[r²SCAN+U] BaFe₂Nb₂(PO₄)₆ (space group #14): distance between the nearest phosphorus and oxygen atoms = 1.50 angstrom, distance between the nearest niobium and oxygen atoms = 1.94 angstrom, distance between the nearest iron and oxygen atoms = 1.95 angstrom, distance between the nearest barium and oxygen atoms = 2.69 angstrom
[r2SCAN] Cu₅ZnAl₂ (space group #141): reflectance trough wavelength = 600 nm, reflectance at the local minimum of the reflection spectrum = 24 %
[r²SCAN+rVV10 shifted to the HSE06 gap] C₅H₁₂BrNO (space group #11): n (λ = 589 nm, E at 5° to a) = 1.59, refractive index n along [010] at λ = 589 nm = 1.61, principal refractive index at 589 nm (axis nearly normal to the ab plane) = 1.63
[r2SCAN] Mg₂AgAu₅ (space group #55): avg. Im ε_inter for λ from 800 to 2500 nm = 21